First-principles data

Sc5InN6 (P2/m); GGA-PBEsol (remark: without LO-TO splitting); top zone-centre optical mode: 637 cm⁻¹
V<sub>3</sub>WN<sub>4</sub> (#156); GGA-PBEsol (remark: without LO-TO splitting); top zone-centre optical mode: 766 cm⁻¹
HfZrTa2Ge2 (I4mm), +1% uniaxial strain along [110], other dimensions held; MACE-MPA-0 (machine-learned potential) (remark: without LO-TO splitting); top zone-centre optical mode: 222 cm⁻¹
MoSi2-type AlAu<sub>2</sub> (#139), +0.5% biaxial strain in the (001) plane; EAM (force field) (remark: without LO-TO splitting); top zone-centre optical mode: 227 cm⁻¹
ordered In<sub>0.5</sub>Al<sub>0.5</sub>P<sub>0.75</sub>As<sub>0.25</sub> (#115), on the lattice of In2Ga2P3As; PET-OMAD-S (machine-learned potential) (remark: without LO-TO splitting); top zone-centre optical mode: 415 cm⁻¹
zirconium ditelluride (ZrTe<sub>2</sub>) (#166); rVV10 (remark: without LO-TO splitting); top zone-centre optical mode: 200 cm⁻¹
In<sub>2</sub>AlSe<sub>2</sub>S<sub>2</sub> (#12); r²SCAN (remark: without LO-TO splitting); top zone-centre optical mode: 267 cm⁻¹
PbTa<sub>5</sub> (#65); PET-OMAD-S (machine-learned potential) (remark: without LO-TO splitting); top zone-centre optical mode: 186 cm⁻¹